First-principles data

| compound | symmetry | method | calculated bandgap energy [eV] | observed |
|---|---|---|---|---|
| ZnS (zinc sulfide) | P3m1 | HSE06@PBE | 3.3 | ZnS (sphalerite, F-43m): band gap = 3.6 eV |